{"compound": "MgZnSc4O8", "space_group": "F-43m", "method": "MACE-MPA-0+D3(BJ) (machine-learned potential)", "polycrystalline longitudinal sound velocity [km s⁻¹]": 8.066, "transverse acoustic velocity v_T in polycrystalline form [km s⁻¹]": 4.286, "θ_D from elastic constants [K]": 622.9}
{"compound": "LuGa2AlS6", "space_group": "R3", "method": "DFT-PBE", "average volume per atom [Å³/atom]": 19.8}
{"compound": "Ba3VO4F", "space_group": "I4/mcm", "method": "PBE+U", "calculated gap between occupied and unoccupied bands at the sampled k-points (may overestimate the band gap, reported as 0 below 0.1 eV) [eV]": 1.28}
{"compound": "Li3TlTe3", "space_group": "Pm-3m", "method": "PW91", "N(E) within ~0.2 eV of E_F [states/eV per atom]": 0.436}
{"compound": "MnFePtNi", "space_group": "Pmmm", "system": "+2.4% uniaxial strain along [100]", "method": "DFT (r2SCAN)", "calculated band gap E_g [eV]": 0.00}
{"compound": "A-La2O3", "system": "under uniaxial strain of +2% in the [0001] direction, other dimensions fixed", "method": "GW (G0W0 from PBEsol)", "calculated band gap E_g [eV]": 5.52, "experiment": "unstrained La2O3 (P-3m1): band gap = 5.5 eV"}
{"compound": "MgLa4Co", "space_group": "F-43m", "method": "DFT-PBE", "net magnetization [Bohr magnetons per atom]": 0.00}
{"compound": "CrMnTe2", "space_group": "Pnnm", "system": "-0.75% (001) biaxial strain", "method": "PET-OMat-S (machine-learned potential)", "average volume per atom [Å³/atom]": 23.1}